Compound, System, Method, Remark, Result
the aqueous cleavage of the Si-O bond of Si(OH)2-O in the ring Si(OH)2O(Si(OH)2O)2 (a cluster model of strained SiO2) by F⁻, "3 further explicit waters, etchant at 1 mol/L, associative path", PBE0-D3(BJ)/SMD//B3LYP-D4, this method missed its lab check, ΔG_RC relative to isolated reactants (T = 25 °C) -20.3 kJ/mol; Gibbs free energy of the first transition state (Si-F bond formation) relative to the separated reactants at 25 °C 30.7 kJ/mol; G(adduct intermediate) − G(separated reactants) at 25 °C 5.1 kJ/mol; G(TS2) − G(separated reactants) for the Si–O bond-breaking step at 25 °C 39.4 kJ/mol; G(product complex) − G(separated reactants) at 25 °C 4.8 kJ/mol
"reaction in water in which HF, acting with acetic acid, cleaves the Si–O bond of a Si(OH)3-OSi(OH)3 cluster used to model SiO2", "3 further explicit waters, etchant at 1 mol/L, its parts already together, associative path", LC-ωPBE-D3(BJ)/SMD//B3LYP-D4, this method missed its lab check, "ΔG_RC relative to isolated reactants (T = 25 °C) 7.1 kJ/mol; Gibbs free energy of the first transition state (Si-F bond formation) relative to the separated reactants at 25 °C 52.5 kJ/mol; relative Gibbs energy of intermediate 1 (adduct, 25 °C, separated reactants = 0) 27.7 kJ/mol; Gibbs energy ΔG of transition state 2 (transfer of hydrogen) relative to the infinitely separated reactants at 25 °C 36.6 kJ/mol; second-intermediate free energy referenced to the free reactants (adduct, 25 °C) 30.9 kJ/mol; Gibbs free energy of TS3 (Si-O bond cleavage) relative to the separated reactants at 25 °C 45.1 kJ/mol"
aqueous cleavage of the Si-O bond of Si(CH=CH2)(OH)2-OSiH3 (a cluster model of a low-k film or a silane's monolayer) by water, "3 further explicit waters, in pure water, associative path", LC-ωPBE-D3(BJ)/SMD//B3LYP-D4, this method missed its lab check, ΔG_RC relative to isolated reactants (T = 25 °C) 12.4 kJ/mol; G(adduct intermediate) − G(separated reactants) at 25 °C 99.4 kJ/mol; G(product complex) − G(separated reactants) at 25 °C 25.8 kJ/mol
the aqueous cleavage of the Si-H bond of Si(GeH3)2F-H (a cluster model of SiGe) by F⁻, "3 further explicit waters, etchant at 1 mol/L, associative path", ωB97M-V/SMD//B3LYP-D4, this method missed its lab check, "ΔG_RC relative to isolated reactants (T = 25 °C) 28.7 kJ/mol; G(adduct intermediate) − G(separated reactants) at 25 °C 0.9 kJ/mol; relative Gibbs energy of TS2 (Si-H cleavage and H transfer, 25 °C, separated reactants = 0) 97.6 kJ/mol; G(product complex) − G(separated reactants) at 25 °C -76.4 kJ/mol"
"Si(GeH3)3-H + CH3CO3H reaction in water (Si-H bond oxidation, SiGe cluster model)", "3 further explicit waters, etchant at 1 mol/L, one-step oxidation", r²SCAN-D4/SMD//B3LYP-D4, this method missed its lab check, "ΔG_RC relative to isolated reactants (T = 25 °C) 21.3 kJ/mol; Gibbs energy of the transition state relative to the separated reactants (Si-O forms, H-O forms, Si-H breaks, O-O breaks and H transfer, 25 °C) 74.6 kJ/mol; G(product complex) − G(separated reactants) at 25 °C -377.7 kJ/mol"
"aqueous cleavage of the Si-C bond of SiF-CH2 at a corner of the cage Si4(CH2)6, whose other corners bear H (a cluster model of SiC) by HF", "3 further explicit waters, etchant at 1 mol/L, associative path", ωB97M-V/C-PCM//B3LYP-D4, this method missed its lab check, ΔG_RC relative to isolated reactants (T = 25 °C) 38.2 kJ/mol; G(adduct intermediate) − G(separated reactants) at 25 °C 143.1 kJ/mol; Gibbs free energy of TS2 (Si–C bond cleavage with 2 H transfers) relative to the separated reactants at 25 °C 182.4 kJ/mol; G(product complex) − G(separated reactants) at 25 °C -55.9 kJ/mol
aqueous reaction of [B(OH)F2-F]⁻ with OH⁻ that breaks the B–F bond, "3 further explicit waters, etchant at 1 mol/L, dissociative path", DLPNO-CCSD(T)/CBS//B3LYP-D4 plus ωB97M-V/SMD solvation, this method missed its lab check; continuum solvation is poor at so high a charge, "ΔG_RC relative to isolated reactants (T = 25 °C) 34.8 kJ/mol; Gibbs energy of the first transition state relative to the separated reactants (B-F breaks, 25 °C) 87.4 kJ/mol; relative Gibbs free energy of the intermediate at 25 °C (bond broken and not replaced, separated reactants = 0) 66.3 kJ/mol; G_rel(TS2) at 25 °C (B–O bond making, isolated reactants = 0) 91.3 kJ/mol; G(product complex) − G(separated reactants) at 25 °C -4.8 kJ/mol"
aqueous-phase Ge–O bond scission by Cl⁻ in the Ge(OH)3-OSiH3 model cluster for the oxide of SiGe, "3 further explicit waters, etchant at 1 mol/L, associative path", PBE0-D3(BJ)/SMD//B3LYP-D4, this method missed its lab check, ΔG_RC relative to isolated reactants (T = 25 °C) 2.6 kJ/mol; Gibbs free energy of the first transition state (Ge-Cl bond formation) relative to the separated reactants at 25 °C 35.1 kJ/mol; G(adduct intermediate) − G(separated reactants) at 25 °C 31.7 kJ/mol; G(TS2) − G(separated reactants) for the Ge–O bond-breaking step at 25 °C 76.4 kJ/mol; G(product complex) − G(separated reactants) at 25 °C 37.0 kJ/mol
HCl-mediated Si–N bond cleavage in the Si(OH)3-NH2 cluster model of SiN_x in water, "3 further explicit waters, etchant at 1 mol/L, its parts already together, associative path", ωB97M-V/C-PCM//B3LYP-D4, this method missed its lab check, ΔG_RC relative to isolated reactants (T = 25 °C) -33.2 kJ/mol; Gibbs free energy of the first transition state (Si-Cl bond formation) relative to the separated reactants at 25 °C -10.5 kJ/mol; G(adduct intermediate) − G(separated reactants) at 25 °C -16.8 kJ/mol; G(TS2) − G(separated reactants) for the Si–N bond-breaking step at 25 °C 15.6 kJ/mol; G(product complex) − G(separated reactants) at 25 °C -9.0 kJ/mol
HO2⁻-mediated Ge–Ge bond oxidation of the Ge model cluster GeH(GeH3)2–GeH3 in water, "3 further explicit waters, etchant at 1 mol/L, one-step oxidation", ωB97M-V/SMD//B3LYP-D4, this method missed its lab check, "ΔG_RC relative to isolated reactants (T = 25 °C) 14.8 kJ/mol; Gibbs energy of the transition state relative to the separated reactants (2 Ge-O bonds form, Ge-Ge breaks and O-O breaks, 25 °C) 118.8 kJ/mol; G(product complex) − G(separated reactants) at 25 °C -313.2 kJ/mol"
wet-chemical oxidation of the Ge-H bond in Ge(GeH3)3-H (cluster model for Ge) with aqueous PAA (peracetic acid), "3 further explicit waters, etchant at 1 mol/L, one-step oxidation", ωB97M-V/SMD//B3LYP-D4, this method missed its lab check, ΔG_RC relative to isolated reactants (T = 25 °C) 18.5 kJ/mol; G(product complex) − G(separated reactants) at 25 °C -340.3 kJ/mol
aqueous cleavage of the Ge-S bond of Ge(OH)3-SGeH3 (a cluster model of sulfur-passivated germanium) by HF2⁻, "3 further explicit waters, etchant at 1 mol/L, associative path", PBE0-D3(BJ)/SMD//B3LYP-D4, this method missed its lab check, ΔG_RC relative to isolated reactants (T = 25 °C) 4.1 kJ/mol; Gibbs free energy of the first transition state (Ge-F bond formation) relative to the separated reactants at 25 °C 41.3 kJ/mol; G(adduct intermediate) − G(separated reactants) at 25 °C 25.5 kJ/mol; G(TS2) − G(separated reactants) for the Ge–S bond-breaking step at 25 °C 57.8 kJ/mol; G(product complex) − G(separated reactants) at 25 °C 20.8 kJ/mol
OH⁻-mediated Si–O bond scission in the SiO2 model cluster Si(OSiH3)2Cl-OSiH3 in water, "3 further explicit waters, etchant at 1 mol/L, associative path", PBE0-D3(BJ)/SMD//B3LYP-D4, this method missed its lab check, "ΔG_RC relative to isolated reactants (T = 25 °C) 45.4 kJ/mol; ΔG‡(TS1) vs. separated reactants (Si–O formation + H transfer, 25 °C) 66.0 kJ/mol; G(adduct intermediate) − G(separated reactants) at 25 °C -2.5 kJ/mol; Gibbs energy of the Si–O cleavage/H-transfer transition state TS2 at 25 °C relative to the reactants at infinite separation 36.9 kJ/mol; G(product complex) − G(separated reactants) at 25 °C -20.8 kJ/mol"
Si-Sn bond breaking by HF(aq) in SiGeSn modeled as a SiH2(OH)-SnH3 cluster, "3 further explicit waters, etchant at 1 mol/L, associative path", LC-ωPBE-D3(BJ)/SMD//B3LYP-D4, this method missed its lab check, "ΔG_RC relative to isolated reactants (T = 25 °C) 21.8 kJ/mol; relative Gibbs energy of intermediate 1 (adduct, 25 °C, separated reactants = 0) 57.1 kJ/mol; second-intermediate free energy referenced to the free reactants (adduct, 25 °C) 12.9 kJ/mol; ΔG‡ for Si-Sn cleavage with H transfer via TS3 measured from the separated reactants at 25 °C 51.2 kJ/mol; ΔG(INT3) vs. separated reactants (bond broken, new group on the center, 25 °C) 45.7 kJ/mol; ΔG(isolated reactants → H-transfer TS4) at 25 °C 38.6 kJ/mol"
the aqueous cleavage of the Si-O bond of Si(OH)2(O⁻)-OSiH3 (a cluster model of SiO2 in an alkali) by OH⁻, "3 further explicit waters, etchant at 1 mol/L, associative path", ωB97M-V/SMD//B3LYP-D4, this method missed its lab check; continuum solvation is poor at so high a charge, ΔG_RC relative to isolated reactants (T = 25 °C) 0.8 kJ/mol; Gibbs free energy of the first transition state (Si-O bond formation) relative to the separated reactants at 25 °C 53.5 kJ/mol; G(adduct intermediate) − G(separated reactants) at 25 °C 37.9 kJ/mol; G(TS2) − G(separated reactants) for the Si–O bond-breaking step at 25 °C 39.1 kJ/mol; G(product complex) − G(separated reactants) at 25 °C -8.2 kJ/mol
reaction of HF(aq) with the silicon nitride model cage Si4(NH)6 that breaks the Si–N bond of Si(OH)-NH at one corner (remaining corners terminated with H), "3 further explicit waters, etchant at 1 mol/L, associative path", ωB97M-V/C-PCM//B3LYP-D4, this method missed its lab check, ΔG_RC relative to isolated reactants (T = 25 °C) 3.0 kJ/mol; Gibbs free energy of the first transition state (Si-F bond formation) relative to the separated reactants at 25 °C 23.0 kJ/mol; G(adduct intermediate) − G(separated reactants) at 25 °C -27.9 kJ/mol; G(TS2) − G(separated reactants) for the Si–N bond-breaking step at 25 °C -32.7 kJ/mol; G(product complex) − G(separated reactants) at 25 °C -109.3 kJ/mol